At the r2SCAN meta-GGA level, a neutral Ga vacancy (V<sub>Ga</sub>) (site 1 of 2) in orthorhombic InGa<sub>2</sub>Al<sub>4</sub>P<sub>7</sub> [Imm2] (28-atom cell, from the pure elements) shows a defect formation energy of 3.70 eV.
At the r2SCAN meta-GGA level, a (100) film of IrCuZnGa (about 10 Å thick) shows a workfunction of 4.53 eV.
According to HSE06 hybrid DFT, a neutral In vacancy (V<sub>In</sub>) (site 3 of 3) in tetragonal Ca<sub>2</sub>RhIn<sub>8</sub> [P4/mmm] (33-atom cell, from the pure elements) (remark: doubtful: it includes the strain energy of another functional's geometry) has a defect formation energy of 1.08 eV.
According to DFT-LDA, the (11-20) face of rhombohedral GeSi<sub>6</sub>C [R3m] (9.2 Å film) has a calculated energy band gap of 0.00 eV.
At the HSE06 hybrid DFT level, a Se-for-S substitution (Se<sub>S</sub>) in rhombohedral HgGe<sub>2</sub>S<sub>2</sub> [R-3m] (1 in 14) (remark: doubtful: it includes the strain energy of another functional's geometry) shows a ΔE<sub>sub</sub> of -0.03 eV.
At the N12 level, α-zinc orthovanadate shows a formation enthalpy of -1.90 eV atom⁻¹.
According to r2SCAN meta-GGA, the (001) face of tetragonal ZrIr<sub>2</sub> [I4<sub>1</sub>/amd] (6.2 Å film) has a workfunction of 4.73 eV.
According to HSE06 hybrid DFT, the (100) face of tetragonal Co<sub>2</sub>PtPd [P4/nmm] (5.3 Å film) has a density of electronic states g(E) within roughly 0.2 eV on either side of the Fermi level of 0.319 states/eV per atom, a spin polarization P close to the Fermi level of -13.85 % and a highest spin moment of any atom of 2.451 Bohr magnetons.